Simulation summary

Crystal; Case; Method; Remark; Result
gas-phase reaction BF3 + H2S → BF2(SH) + HF; -; r2SCAN-D4//PBE0-D3(BJ); "not checked against measurements; the barrier from the reactants' complex may be much higher"; one-step barrier height in enthalpy at 298 K with respect to the free reactants 102.1 kJ mol⁻¹
pristine Ru(0001); "reaction [C4H8O3P]H* + RuO4 → [C4H8O3P]ORuO2(OH)* at a full inhibitor layer of butylphosphonic acid (bound by BuPO3H2 → PC4H10O3* + ½ H2; 5.7 per nm²), 1.57 nm² supercell, gas pressure 10 Pa"; transition-state theory on optB88-vdW//r2SCAN+rVV10; "not checked against measurements; each molecule is taken to wait as the bound ion; the adsorbed precursor is ionized, so this holds only at about one per cell; the reference layer relaxed to a lower form; with estimated vibrations"; "Arrhenius activation energy of the reaction from the adsorbed state at 250 °C 1.37 eV; common logarithm of the forward reaction rate coefficient (per second, from the adsorbed state) at 250 °C -1.8"